DFT results

| Crystal | Symmetry | System | Method | Result |
|---|---|---|---|---|
| Ga₃Al₂N₄P | Cm | mercury-for-aluminum substitution (Hg_Al) (site 1 of 2), 1/6 substitution | PBEsol | ΔE_sub 4.5 eV |
| H4CoO2Br2 | C2/m | I substituting for Br, 1 in 6 | PBEsol | net μ_spin per cell 9 μ_B; maximum site-projected spin moment 2.415 μ_B |